At the r2SCAN level, hexagonal Pt1 Rb1 Te1 (P63/mmc) shows a density ρ of 7.07 g/cm3, a decomposition energy ΔEd (compound minus competing phases) of 140 meV/atom, an E_coh per atom of 3.56 eV/atom and a DOS at the Fermi level of 0.68 per eV per atom. According to PBE, V5SnC3H (Pmn21) has a density ρ of 6.47 g/cm3, a decomposition energy ΔEd (compound minus competing phases) of 21 meV/atom, an E_coh per atom of 6.01 eV/atom and a DOS at the Fermi level of 0.64 per eV per atom. At the r2SCAN level, hexagonal Co1 Na1 O4 Ti1 (P-6) shows a density ρ of 4.73 g/cm3, a decomposition energy ΔEd (compound minus competing phases) of 64 meV/atom and an E_coh per atom of 5.41 eV/atom. According to r²SCAN+rVV10, orthorhombic Cl3 Cu2 Rb1 (Cmcm) has a density ρ of 3.75 g/cm3, a decomposition energy ΔEd (compound minus competing phases) of 33 meV/atom and an E_coh per atom of 3.35 eV/atom. At the r²SCAN+rVV10 level, trigonal C1 I2 Y2 (P-3m1) shows a density ρ of 5.46 g/cm3, a decomposition energy ΔEd (compound minus competing phases) of -7 meV/atom and an E_coh per atom of 5.07 eV/atom. At the r2SCAN level, PtF6 (R-3) shows a density ρ of 5.41 g/cm3, a decomposition energy ΔEd (compound minus competing phases) of -99 meV/atom, an E_coh per atom of 2.80 eV/atom and a DOS at the Fermi level of 0.81 per eV per atom. At the r2SCAN level, LiCaSb (F-43m) shows a density ρ of 3.13 g/cm3, a decomposition energy ΔEd (compound minus competing phases) of 114 meV/atom and an E_coh per atom of 3.07 eV/atom. According to PBE, hexagonal Eu1 In2 (P6/mmm) has a density ρ of 7.51 g/cm3, a decomposition energy ΔEd (compound minus competing phases) of 47 meV/atom, an E_coh per atom of 2.64 eV/atom and a DOS at the Fermi level of 0.67 per eV per atom. At the PBE level, Ta5W2Os2 (C2/m) shows a density ρ of 18.20 g/cm3, a decomposition energy ΔEd (compound minus competing phases) of 58 meV/atom, an E_coh per atom of 8.48 eV/atom and a DOS at the Fermi level of 0.46 per eV per atom. According to r²SCAN+rVV10, cubic Li1 Na1 S1 (P-43m) has a density ρ of 1.81 g/cm3, a decomposition energy ΔEd (compound minus competing phases) of 60 meV/atom and an E_coh per atom of 3.29 eV/atom. At the r2SCAN level, hexagonal Au2 Ca1 Si2 Y1 (P-6m2) shows a density ρ of 7.61 g/cm3, a decomposition energy ΔEd (compound minus competing phases) of 15 meV/atom, an E_coh per atom of 4.54 eV/atom and a DOS at the Fermi level of 0.55 per eV per atom. According to r2SCAN, ThMn2B2 (I4/mmm) has a density ρ of 8.85 g/cm3, an E_coh per atom of 5.26 eV/atom and a DOS at the Fermi level of 0.553 per eV per atom. At the r2SCAN level, trigonal C6 Fe1 N6 Zn2 (P-31m) shows a density ρ of 2.99 g/cm3, a decomposition energy ΔEd (compound minus competing phases) of 242 meV/atom and an E_coh per atom of 5.33 eV/atom. Experimentally, C6 Fe1 N6 Zn2 (phase not stated) has a density of 1.85 g/cm³ (powder, 298 K). At the PBE level, tetragonal Ag1 F6 Ru1 (P42/mcm) shows a density ρ of 4.47 g/cm3, a decomposition energy ΔEd (compound minus competing phases) of -84 meV/atom and an E_coh per atom of 3.64 eV/atom. At the r2SCAN level, monoclinic C1 K3 O8 V1 (Cm) shows a density ρ of 2.66 g/cm3, a decomposition energy ΔEd (compound minus competing phases) of 56 meV/atom and an E_coh per atom of 4.70 eV/atom. According to r²SCAN+rVV10, orthorhombic Al1 F6 K1 Ni1 (Imma) has a density ρ of 3.32 g/cm3, a decomposition energy ΔEd (compound minus competing phases) of 20 meV/atom and an E_coh per atom of 4.86 eV/atom. At the r2SCAN level, rhombohedral Ge1 Nb2 Ru3 Sn1 (R3m) shows a density ρ of 9.66 g/cm3, a decomposition energy ΔEd (compound minus competing phases) of 26 meV/atom and an E_coh per atom of 5.95 eV/atom. According to r²SCAN+U, tetragonal Ba4 Cr1 O5 (P4/nmm) has a density ρ of 5.91 g/cm3 and a decomposition energy ΔEd (compound minus competing phases) of 71 meV/atom. According to PBE, Sc2Ni3Si4 (Cmce) has a density ρ of 5.09 g/cm3, a decomposition energy ΔEd (compound minus competing phases) of 7 meV/atom, an E_coh per atom of 5.29 eV/atom and a DOS at the Fermi level of 0.52 per eV per atom. At the r2SCAN level, rhombohedral F6 In1 P1 (R-3m) shows a density ρ of 3.65 g/cm3, a decomposition energy ΔEd (compound minus competing phases) of 34 meV/atom and an E_coh per atom of 4.01 eV/atom. At the HSE06 level, Ba3Tm2S6 (R-3c) shows a density ρ of 5.23 g/cm3 and a decomposition energy ΔEd (compound minus competing phases) of -1 meV/atom. According to r2SCAN, orthorhombic Ge6 Lu5 Os7 (Amm2) has a density ρ of 14.50 g/cm3, a decomposition energy ΔEd (compound minus competing phases) of 104 meV/atom, an E_coh per atom of 6.08 eV/atom and a DOS at the Fermi level of 0.41 per eV per atom. According to r2SCAN, beta-IrSn4 has a density ρ of 9.55 g/cm3, a decomposition energy ΔEd (compound minus competing phases) of 29 meV/atom, an E_coh per atom of 4.18 eV/atom and a DOS at the Fermi level of 0.33 per eV per atom. At the r2SCAN level, perovskite mercury titanate (R-3c) shows a density ρ of 8.62 g/cm3, a decomposition energy ΔEd (compound minus competing phases) of 75 meV/atom and an E_coh per atom of 4.80 eV/atom.